Computed values

1. O vacancy with 2 added H atoms near the amorphous Al<sub>2</sub>O<sub>3</sub>/bixbyite In<sub>2</sub>O<sub>3</sub>(001) interface, in bixbyite In<sub>2</sub>O<sub>3</sub>, 7.3 Å from interface 1: HSE06 (remark: one site in one model; the passivant doesn't stay bonded at the defect; an unsure charge correction; not checked against measurements) binding energy (positive if bound) relative to 2 separate atoms of interstitial H 7.3 Å into the bixbyite In2O3 (Fermi level at the VBM of bixbyite In2O3) -0.56 eV, binding energy (positive if bound) relative to 2 separate atoms of interstitial H 7.3 Å into the bixbyite In2O3 (Fermi level at mid-gap of bixbyite In2O3) -0.56 eV